Calculated properties

Task: estimate the r2SCAN result for Ni2CuGa in P4/mmm.
Answer: electronic density of states at the Fermi level N(E_F) 0.28 per eV per atom

Q: What does r2SCAN give for Ag2Ga2Sn in P4/mbm?
A: The calculated SOC-corrected band gap is 0.00 eV.

Task: estimate the r2SCAN result for Lu2Ta2O7 in Fd-3m.
Answer: 450 nm reflectance 8 %, 550 nm reflectance 6 %, 633 nm reflectance 21 % and 650 nm reflectance 20 %

Task: estimate the r2SCAN+rVV10 result for SmSI-type hafnium chloronitride.
Answer: V_zz at the Hf nucleus 14.7 ×10²¹ V/m², hafnium electric field gradient (EFG) asymmetry parameter 0.00, Hf quadrupolar coupling constant C_Q (absolute value) 1201 MHz, highest ν_NQR(Hf) 257 MHz, V_zz at the N nucleus -0.67 ×10²¹ V/m² and nitrogen electric field gradient (EFG) asymmetry parameter 0.00